First-principles data

Q: What does DFT-r2SCAN give for the 193Ir Mössbauer spectrum of Al1 Ir2 Mg3 (Fd-3m, cubic)?
A: The δIS (Ir, rel. to Ir metal) is 0.39 mm/s.

Q: What does DFT-r2SCAN give for the 193Ir Mössbauer spectrum of Al5 Ir1 Zr1 (P4/mmm, tetragonal)?
A: The δIS (Ir, rel. to Ir metal) is 0.65 mm/s.

Q: What does DFT-r2SCAN give for the 193Ir Mössbauer spectrum of Ga1 Ir1 Mg1 (I2_12_12_1, orthorhombic)?
A: The δIS (Ir, rel. to Ir metal) is -0.28 mm/s.

Q: What does DFT-r2SCAN give for the 193Ir Mössbauer spectrum of Ir1 Rh3 V4 (Pmc2_1, orthorhombic)?
A: The δIS (Ir, rel. to Ir metal) is 1.55 mm/s.

Q: What does DFT-r2SCAN give for the 193Ir Mössbauer spectrum of Ir1 Rh5 Sc2 (Pbam, orthorhombic)?
A: The δIS (Ir, rel. to Ir metal) is 1.07 mm/s.

Q: What does DFT-r2SCAN give for the 193Ir Mössbauer spectrum of WNi6Ir (Fmmm)?
A: The δIS (Ir, rel. to Ir metal) is 1.14 mm/s.

Q: What does DFT-r2SCAN give for the 193Ir Mössbauer spectrum of Ir2WAl (P4/mmm)?
A: The δIS (Ir, rel. to Ir metal) is 0.36 mm/s.

Q: What does DFT-r2SCAN give for the 193Ir Mössbauer spectrum of Ir1 Si3 V12 (Pmmm, orthorhombic)?
A: The δIS (Ir, rel. to Ir metal) is 2.65 mm/s.

Task: estimate the DFT-r2SCAN result for the 193Ir Mössbauer spectrum of In3 Ir2 Mg3 Ni1 (P-62m, hexagonal).
Answer: δIS (Ir, rel. to Ir metal) -0.14 mm/s

Task: estimate the DFT-r2SCAN result for the 193Ir Mössbauer spectrum of IrAl3 (P63/mmc).
Answer: δIS (Ir, rel. to Ir metal) 0.58 mm/s

Q: What does DFT-r2SCAN give for the 193Ir Mössbauer spectrum of Ir1 O6 Pd1 Rh1 (P-31c, trigonal)?
A: The δIS (Ir, rel. to Ir metal) is -0.10 mm/s.

Q: What does DFT-r2SCAN give for the 193Ir Mössbauer spectrum of Co2 Hf3 Ir1 (Cmmm, orthorhombic)?
A: The δIS (Ir, rel. to Ir metal) is 1.82 mm/s.

Task: estimate the DFT-r2SCAN result for the 193Ir Mössbauer spectrum of SrIrPdGa2 (P4/nmm).
Answer: δIS (Ir, rel. to Ir metal) 1.00 mm/s

Q: What does DFT-r2SCAN give for the 193Ir Mössbauer spectrum of Ir2 Ta3 V3 (R32, rhombohedral)?
A: The δIS (Ir, rel. to Ir metal) is 1.87 mm/s.

Q: What does DFT-r2SCAN give for the 193Ir Mössbauer spectrum of Ca3Ir2Zn9 (Immm)?
A: The δIS (Ir, rel. to Ir metal) is -0.18 mm/s.

Q: What does DFT-r2SCAN give for the 193Ir Mössbauer spectrum of Ga4 Ir1 La2 Pd3 (P-4m2, tetragonal)?
A: The δIS (Ir, rel. to Ir metal) is 0.22 mm/s.